First-principles data

near-interface N_Si in SiO2/4H-SiC (polar faces), 0.6 Å from the SiO2/4H-SiC(000-1) interface (C face, interface 2), on the SiC side, site bonded to 4 C by r²SCAN (remark: one site in one model; shallow levels aren't counted; includes a wider rearrangement of the stack) → stable charge state in the p-type limit (EF at the top of the 4H-SiC valence band) 1 e, thermodynamically stable charge state with the Fermi level at the 4H-SiC CBM -1 e